In6Ga2Se5S3 (Pm), Br substituting for Se (site 1 of 5), 20% Br / PBE+D3(BJ) (remark: doubtful: the moment doesn't fit the electron count, so bands are partly filled on this k-mesh) / net spin moment of the cell: 0.507 μB / largest spin moment on one atom: 0.034 μB
monoclinic gallium(III) oxide, (001) surface plane, film thickness 5.6 Å / r2SCAN / surface energy: 0.93 J/m2
Zr3Ge3N8 (C2, No. 5) / TPSS / calculated widest gap near the Fermi level: 1.697 eV / calculated gap between filled and empty levels: 1.697 eV
PdNi (R-3m, No. 166), (11-20) surface plane, film thickness 9.3 Å / PBE / magnetic moment: 0.52 μB/atom